First-principles data

crystal & symmetry & case & functional & remark & result \\
\hline
ScPd$_5$Sb & P4/mmm, no. 123 & - & DFT-HSE06 & - & theoretical VBM–CBM gap 0.00 eV \\
ZnSc$_2$SeS$_3$ & Cm, no. 8 & keeping the ZnGa$_2$SeS$_3$ lattice & DFT-PBEsol & without LO-TO splitting & highest Γ-point phonon frequency 399 cm⁻¹ \\
MgAs$_2$O$_6$ & P$\bar{3}$1m, no. 162 & -1.6% [11$\bar{2}$0] uniaxial strain & DFT-r2SCAN & - & strain energy per atom 2.614 meV atom⁻¹; axial stress under uniaxial loading (tensile positive) -5.254 GPa \\
BiFeB2O6 & R-3 & - & PBEsol+U & not the ground state & theoretical VBM–CBM gap 1.82 eV \\
HfTi$_2$SiC$_4$ & P3m1, no. 156 & +1.6% biaxial strain in (0001), no Poisson relaxation & DFT-r2SCAN & doubtful & mean electronic dielectric constant ε$_∞$ 13.86; directionally averaged long-wavelength refractive index 3.723 \\
VNb$_2$ & I4/mmm, no. 139 & - & DFT-r2SCAN & - & mean atomic volume 16.5 Å^3/atom \\
CaSnSSe & Pmm2 & - & optB88-vdW & doubtful & E$_{form}$ -1.50 eV per atom \\
AgAsO$_3$ & R$\bar{3}$, no. 148 & - & DFT-PBEsol & without LO-TO splitting & highest Γ-point phonon frequency 685 cm⁻¹ \\